Simulation summary

TPSS run on Ir1 Mo2 Re1 Ta4 [Pmmm] (remark: doubtful: it includes the strain energy of another functional's geometry) finished: energy of mixing from Ta4Mo3Ir and Ta4Re3Ir in the Pmmm structure = -36.56 meV/atom